First-principles data

CsBaPO4 [P2_1/m]
functional: r2SCAN
bulk modulus B: 29 GPa

MgBeSi2As4 [I-4]
functional: AFQMC on cohesion (with the RPA's size correction)
AFQMC cohesive energy: 3.61 eV/atom
proportion of the cohesion energy arising from correlation effects: 45 %

Hg2SnSe4 [I-4]
functional: HSE06
theoretical E_gap: 1.0 eV

zinc-blende cadmium sulphide
functional: the Wannier-Mott model (on r²SCAN's masses and permittivity)
remark: by the Wannier-Mott model
lowest singlet exciton binding energy based on G0W0 quasiparticle energies: 0.049 eV

rock-salt strontium polonide
functional: r2SCAN
ΔEf: -1.8 eV/atom

iron monoboride [Cmcm]
functional: r2SCAN
ΔEf: -0.3 eV/atom
measured: FeB (Pnma): formation enthalpy = -70 kJ/mol (approximate value)

MgZn2Se3 [Cmc2_1]
functional: HSE06
volume per atom: 24 Å3/atom

Tl2MoF5 [C2/c]
functional: r²SCAN+U
bulk modulus B: 31 GPa